Simulation summary

Rh4InSn6 (No. 121), (100) facet, d_slab = 10.3 Å
functional: r²SCAN
average DOS within approximately ±0.2 eV of the Fermi level: 0.399 states/eV per atom